- CdS3Se3Zn5 (No. 25): HSE06 hybrid DFT average volume per atom 22 Å3/atom
- YMgAlB6 (Pmma), (011) surface: r2SCAN meta-GGA surface energy σ 2.1 J m-2
- Be2Si3O8 (C2): r2SCAN meta-GGA bulk modulus K 60 GPa
- S4Sc3 (No. 221): r2SCAN meta-GGA total magnetic moment per atom 0.0 μ_B/atom